Calculated properties

HSE06 run on monoclinic hafnium oxide, nearest-neighbor Zr_{Hf}–O_{i} pair, charge -1, spin 1/2, about C1 symmetry, nucleus: O with 2 Hf at 2.04 to 2.14 Å and 1 Zr at 2.06 Å, 2.52 Å from the atom with the most spin (remark: this charge is never the stable one) finished: net p-electron spin within the atom's projector augmented-wave sphere = 0.027 electrons
r²SCAN+rVV10//rev-vdW-DF2 run on reaction Mo(CH2CHCH2)Cp(CO)2* → MoCp(CO)2* + CH2CHCH2* on Mo(321) precovered with 6.6 CO per nm², surface cell area 1.67 nm² (remark: the same calculation in rev-vdW-DF2 missed its lab check on clean surfaces' barriers; an adsorbate's ring lies on the surface, and has nearly left its metal; the barrier may be far too high, as the path may not begin at the reactant's lowest pose; the saddle is mainly another motion than the bond's breaking) finished: transition-state energy relative to the adsorbed reactant = 0.48 eV
r²SCAN + Landauer transport run on Cl segregated to the Σ3 (112)[1-10] coherent twin STGB in body-centred cubic W, on W sites, solute coverage 1.36 atoms/nm² (remark: this method missed its lab check on pure metals' clean boundaries; may not be converged) finished: ΔRA relative to the clean boundary = 0.275 fΩ m², specific resistance = 1.27 fΩ m², electron reflection coefficient R (mean) = 51.6 %, Landauer G/A = 0.4060 ×10¹⁵ S/m²
RPBE on r²SCAN geometries run on Si(111), with one Cl on each top Si atom, then modified (Cl replaced by F: 0.9 per nm²), recoil ejection of SiF from the surface, kick along the outward normal to the group SiF as a whole, which has 3 Si-Si bonds to the surface and whose Si lies 2.07 Å below the highest atom, 1.15 nm² cell at 0 K (remark: the same calculation in r2SCAN missed its lab check on differences between elements' cohesive energies) finished: energy to remove a neutral SiF fragment to infinity without any relaxation = 5.24 eV
r²SCAN with a full core hole run on amorphous In-Ga-Zn oxide (In:Ga:Zn = 4:1:1), O atom (of a hydroxyl; neighbours In at 2.20 Å (which has 6 O), In at 2.21 Å (6 O), In at 2.38 Å (5 O); H at 0.967 Å; 0.97 Å from the defect) at interstitial H (charge +1; as a hydroxyl; nearest metals In at 2.6 Å, In at 2.7 Å, In at 2.7 Å, In at 3.0 Å and In at 3.1 Å) (remark: such values missed their lab check; a learned potential made the glass) finished: ΔE_onset (O K-edge XAS, relative to the same atom without the defect) = 1.78 eV, centre-of-gravity shift of the O K-edge absorption spectrum with respect to the same atom in the defect-free cell = 0.94 eV
PBEsol run on amorphous SiO2 surface with 4.1 OH groups per nm², band of the symmetric Si-O stretch of O bonded to two Si (mixed with the rock of CH3 bonded to Si; motion of the slab's own bonds; 2 modes per cell) at the reacting site after the step O-H* + O-SiMe2(NMe2)* → (O)2SiMe2* + HNMe2 (earlier: SiMe2(NMe2)2 binds at O-H and loses NMe2 as HNMe2), cell area 1.5 nm² (remark: not checked against measurements; one small patch, and a learned potential made the glass; the product may have lower forms; less sure, as it couples to atoms that were held) finished: I_IR per cell (E ⊥ surface) = 20 km/mol
r²SCAN with a full core hole run on amorphous In-Ga-Zn oxide (In:Ga:Zn = 1:3:6), O atom (of a hydroxyl; neighbours Zn at 2.01 Å (which has 4 O), Zn at 2.01 Å (4 O), Ga at 2.03 Å (5 O); H at 0.997 Å; 1.0 Å from the defect) at interstitial H (charge +1; as a hydroxyl; nearest metals Zn at 2.3 Å, Zn at 2.4 Å, Ga at 2.5 Å, Zn at 2.6 Å and Ga at 2.7 Å), 1 eV broadening, energy scale calibrated to ZnO's measured peak (remark: not checked against measurements; a learned potential made the glass) finished: X-ray absorption cross-section σ at O K-edge peak 1 of 2 = 0.91 Mb, O K-edge XANES peak height (absolute cross section, 2nd of 2 peaks) = 1.77 Mb
rev-vdW-DF2 run on elementary step CHC(O)CC(O)O* + * → CHC(O)CCO* + O* on Ir(100) finished: length of the breaking C-O bond in the transition state = 2.54 Å, imaginary frequency of the transition state (magnitude, rigid slab) = 64 cm-1, transition-state net Bader charge of the adsorbate = -1.22 e, zero-point energy correction to the forward activation energy = -0.05 eV
transition-state theory with Eckart tunneling on PW6B95-D3(BJ)//ωB97X-D3(BJ) run on gas-phase protolysis Pt(CH3)2(cod) + CH3SH → Pt(CH3S)(CH3)(cod) + CH4, cod: 1,5-cyclooctadiene (remark: the same calculation in ωB97M-V missed its lab check on rates) finished: base-10 logarithm of the limiting high-pressure rate constant k_∞ in cm³ molecule⁻¹ s⁻¹ at 100 °C = -29.2, base-10 logarithm of the limiting high-pressure rate constant k_∞ in cm³ molecule⁻¹ s⁻¹ at 200 °C = -26.3, base-10 logarithm of the limiting high-pressure rate constant k_∞ in cm³ molecule⁻¹ s⁻¹ at 300 °C = -24.4, base-10 logarithm of the limiting high-pressure rate constant k_∞ in cm³ molecule⁻¹ s⁻¹ at 400 °C = -23.0
rev-vdW-DF2 run on surface Co(CO)4 splitting into Co(CO)3 and CO, all adsorbed, on Co/Si-terminated CoSi(100) precovered with 12.8 H per nm², surface cell area 1.17 nm² (remark: this method missed its lab check on clean surfaces' barriers; the clean surface's value is doubtful; further bonds break past the saddle) finished: change in transition-state energy from the clean surface, with both energies relative to the gas = 1.68 eV
BEEF-vdW on rev-vdW-DF2 geometries run on pristine (110) face of NiAl, ordered monolayer of the amine C10H6F17N (R-NH2 → RNH2*, R = 1H,1H,2H,2H-perfluorodecyl), areal density 2.47 nm⁻², 2-molecule supercell (remark: not checked against measurements) finished: per-molecule reaction energy ΔE_r (from the uncoated surface and gaseous reactant, ΔE_r < 0 favorable) = -1.52 eV, WF of the uncoated surface = 4.89 eV
r²SCAN run on amorphous Ga-Zn oxide (Ga:Zn = 1:1), O atom (bonded to 2 Ga and 1 Zn; 3.96 Å from the defect) at interstitial H (charge +1; as a hydroxyl; nearest metals Zn at 2.4 Å, Ga at 2.4 Å, Zn at 2.4 Å, Ga at 2.6 Å and Zn at 3.0 Å) (remark: not checked against measurements; a learned potential made the glass; without the cell's charged background, about 0.2 eV higher per unit of positive charge; with the core hole its sign may differ) finished: initial-state oxygen 1s core-electron binding energy minus its mean value in the film without defects = 0.01 eV, initial-state O 1s core-level binding energy shift relative to the same atom in the defect-free structure = 0.07 eV
r²SCAN on r²SCAN+rVV10 geometries run on pristine (010) facet of Pnma NiSi (smallest lattice constant b), surface Ni atom (bonded to 4 Si, and to O of the adsorbate; 0.2 Å above the adsorbate-free surface's top heavy atom) beside intact adsorbed Ti(OiPr)4, adsorbate coverage of 0.44 per nm² (remark: the thin slab distorts; the surface is metastable, as it has a lower form; partly dissociated, with a bond stretched by over 18%) finished: ground-state partial charge on Ni from Bader analysis = -0.31 e, final-state partial charge on Ni from Bader analysis, including the charge of the core hole = 0.04 e
r²SCAN run on NbAl3 (niobium trialuminide) in I4/mmm, Co_{Nb} center finished: partial charge on cobalt from Bader analysis = -1.01 e, μ(Co) = 0.93 μB, relaxation volume ΔV_rel = -6.6 Å^3, minimum Co-Al distance = 2.61 Å
rev-vdW-DF2//r²SCAN+rVV10 run on initially clean α-MoO3(010) surface after adsorption of 7.0 HBr molecules per nm², reaction HBr(g) → HBr(surface, split or whole), 1.29 nm² surface cell (remark: not checked against measurements; a rebuilt layer, which a real surface needn't reach; the slab may be too thin) finished: mean ΔE_rxn from zero up to this coverage = -0.49 eV, average reaction energy from 5.4 per nm² to this coverage = -0.76 eV
PBEsol on r²SCAN geometries run on W2C in P-31m, interstitial Os (remark: not checked against measurements) finished: solution energy of Os relative to bulk Os = 6.11 eV